Simulation summary

r2SCAN, quasi-harmonic to first order run on Er₂SiO₄Se [Pbcm] finished: r2SCAN-calculated average linear thermal expansivity at T = 300 K = 8.7 10⁻⁶/K, linear thermal expansivity α averaged from 300 K to 1000 K using the r2SCAN meta-GGA = 9.9 10⁻⁶/K, average Grüneisen parameter at 300 K (r2SCAN) = 1.38, α_V B_T (300 K, r²SCAN) = 3.16 MPa/K